Simulation summary

- Ta2TiC3 (space group P-3m1, trigonal): CHGNet 0.3.0 (machine-learned potential) volume per atom 11 A^3/atom
- ordered W0.75Mo0.25Se3 (space group P4, tetragonal), under 1 GPa pressure: PBE+D3(BJ) volume per atom 26 A^3/atom
- WMo2N3 (space group Cm): r2SCAN meta-GGA volume per atom 10 A^3/atom
- TaNbFe4In2 (space group R-3m, rhombohedral), +2.4% (0001) biaxial strain: PET-OMAD-S (machine-learned potential) volume per atom 14 A^3/atom